First-principles data

formula  system  functional  remark  result
the gas-phase reaction TeHBr → Te + HBr  -  CCSD(T)//PBE0-D3(BJ)  not checked against measurements; spin-orbit coupling is treated only roughly  reaction enthalpy at 298 K 107.8 kJ/mol
gas-phase reaction MgEt2 + NH3 → MgEt(NH2) + C2H6  -  CCSD(T)//PBE0-D3(BJ)  not checked against measurements  reaction enthalpy at 298 K -94.0 kJ/mol
gas-phase reaction ZnI2 → Zn + I2  -  CCSD(T)//PBE0-D3(BJ)  not checked against measurements  reaction enthalpy at 298 K 276.8 kJ/mol
gas-phase reaction AlH2Cl → AlH + HCl  -  ωB97M-V//PBE0-D3(BJ)  not checked against measurements  reaction enthalpy at 298 K 270.7 kJ/mol; Gibbs energy of reaction at 298 K and 1 bar 235 kJ/mol; Gibbs energy of reaction at 500 K and 1 bar 210 kJ/mol; Gibbs energy of reaction at 700 K and 1 bar 185 kJ/mol
gas-phase reaction V(OiPr)4 → VH(OiPr)3 + Me2CO  -  ωB97M-V//PBE0-D3(BJ)  not checked against measurements  reaction enthalpy at 298 K 179.4 kJ/mol; Gibbs energy of reaction at 298 K and 1 bar 119 kJ/mol; Gibbs energy of reaction at 500 K and 1 bar 76 kJ/mol; Gibbs energy of reaction at 700 K and 1 bar 34 kJ/mol
the gas-phase reaction NbCl5 → NbCl4 + Cl  -  CCSD(T)//PBE0-D3(BJ)  not checked against measurements  reaction enthalpy at 298 K 274.9 kJ/mol
gas-phase reaction CHCCHCCCHCHO → CHCCHCCCH + HCO  -  r2SCAN-D4//PBE0-D3(BJ)  not checked against measurements  reaction enthalpy at 298 K 323.7 kJ/mol
gas-phase reaction Pd(dmap)2 + H2O → Pd(OH)(dmap) + Hdmap  dmap: 1-dimethylamino-2-propoxo  ωB97M-V//PBE0-D3(BJ)  not checked against measurements  reaction enthalpy at 298 K 169.9 kJ/mol; Gibbs energy of reaction at 298 K and 1 bar 148 kJ/mol; Gibbs energy of reaction at 500 K and 1 bar 133 kJ/mol; Gibbs energy of reaction at 700 K and 1 bar 117 kJ/mol